DFT results

MgMoN2 in P63/mmc, Ge substituting for Mg, 1 in 8
functional: PBEsol
energy of substitution: 4.18 eV

ZrSn4S7Se3 in P3m1, I substituting for Se (site 1 of 3), 1 in 9
functional: LDA
remark: doubtful: it includes the strain energy of another functional's geometry
energy of substitution: -0.26 eV

CuSbTe in P2_13, #198, I_Te, 1 in 8
functional: mBEEF
remark: doubtful: it includes the strain energy of another functional's geometry
energy of substitution: 0.61 eV

pentavanadium octasulfide (V5S8) in C2/m, #12, La_V (site 3 of 3), 1 in 10
functional: PBEsol
remark: doubtful: it relaxed to a cell whose proportions differ from the given one's by over 8%
energy of substitution: -0.01 eV

H4MnO2Cl2 in C2/m, S substituting for Cl, 1 in 8
functional: r²SCAN
remark: not the ground state
energy of substitution: 2.24 eV

Hf3ZrN2 in C2/m, #12, O_N (next to 4 Hf and 2 Zr), 1 in 12
functional: SOGGA
remark: doubtful: it includes the strain energy of another functional's geometry
energy of substitution: -1.35 eV

Ti5Ge3 in P6_3/mcm, #193, Au_Ge, 1 in 12
functional: r²SCAN
energy of substitution: 1.33 eV

copper zinc tin selenide (Cu2ZnSnSe4) in I-42m, #121, Y_Sn, 1 in 4
functional: MACE-MPA-0 (machine-learned potential)
energy of substitution: -2.58 eV

ScNbO4 in Pnc2, Ta substituting for Nb, 1 in 8
functional: r²SCAN
remark: doubtful
energy of substitution: -0.68 eV

MgHg2ZnTe4 in P3m1, #156, Ag_Zn, 1 in 4
functional: mBEEF
remark: doubtful: it includes the strain energy of another functional's geometry
energy of substitution: 0.96 eV

La2C2N4O in C2/c, #15, P_O, 1 in 6
functional: PBEsol
energy of substitution: 7.17 eV

V3W3Mo in P-1, Re substituting for Mo, 1 in 4
functional: HSE06
remark: doubtful: it includes the strain energy of another functional's geometry
energy of substitution: -0.88 eV